Computed values

formula, symmetry, case, functional, remark, top zone-centre optical mode [1/cm]
HfZr2Co3Zn3In3, No. 44, "(001) biaxial strain, ε = +1.5%", GGA-PBEsol, without LO-TO splitting, 232
Sc2GaAl2N5, No. 166, -, GGA-PBEsol, without LO-TO splitting, 740
TaMn4Ru, No. 216, "(111) biaxial strain, ε = +2%", HSE, without LO-TO splitting, 382
K6OTe2, No. 225, -, r²SCAN, without LO-TO splitting, 340
LaPbSbO6, No. 149, under an applied pressure of 5 GPa, BLYP, without LO-TO splitting, 623
TaTiSi, No. 69, -, PET-OMat-S (machine-learned potential), without LO-TO splitting, 430
B2NP, P-4m2, +3% biaxial strain in the (110) plane, r²SCAN, without LO-TO splitting, 944
ZrGa2, No. 63, -, PET-OMAD-S (machine-learned potential), without LO-TO splitting, 247
MgAuZn2Se4, No. 121, -, GGA-PBEsol, without LO-TO splitting, 286
MgHg6Te7, No. 160, +0.8% uniaxial deformation along [0001], r²SCAN, without LO-TO splitting, 253
ZrCo2Zn, No. 225, -, GGA-PBEsol, without LO-TO splitting, 241
thallium bismuth disulfide, No. 166, under an applied pressure of 0.5 GPa, GGA-PBEsol, without LO-TO splitting, 238
Al5P4As, No. 44, -, r²SCAN, without LO-TO splitting, 452
CsRbLi2Te2, No. 99, -, r2SCAN+D3(BJ)-ATM, without LO-TO splitting, 319
V2CuGa, No. 47, -, HSE, without LO-TO splitting, 298
Rb3AgTe, P63/m, -, r²SCAN, without LO-TO splitting, 168
KCaIrH6, No. 216, -, LDA, without LO-TO splitting, 2025
ZnAl4As4S, No. 160, using the ZnGa4As4S cell parameters, GGA-PBEsol, without LO-TO splitting, 444
Si3Sn, No. 12, -, GFN1-xTB (tight binding), without LO-TO splitting, 484
Na2AgAuSe2, No. 187, -, LDA, without LO-TO splitting, 200
potassium fluoroselenite, No. 11, +1.6% uniaxial deformation along [100], HSE, without LO-TO splitting, 937
In3Al2P4Sb, R3m, on the lattice of In3Ga2P4Sb, PET-OMat-S (machine-learned potential), without LO-TO splitting, 416
Ba2SrIn2, No. 164, -, HSE, without LO-TO splitting, 115
FrPb2F5, I4/mmm, -, GGA-PBEsol, without LO-TO splitting, 296